Ba2MgGe2O7 (space group P-421m), gap: HSE06, wavelength: 193, thickness: 500 by r2SCAN with independent particles and HSE06's gap, where absorption reaches 1 per μm (remark: by direct transitions alone, 0.19 eV above the indirect gap) => absorption onset (α = 1 μm⁻¹) 5.71 eV